DFT results

Within HSE, ordered Mg0.25Zn0.75O [Pmn21] (wavelength: 248) is found to have a 248 nm refractive index calculated with the HSE06 hybrid functional of 1.90 and an optical birefringence at a wavelength of 248 nm based on the HSE06 electronic structure of 0.026.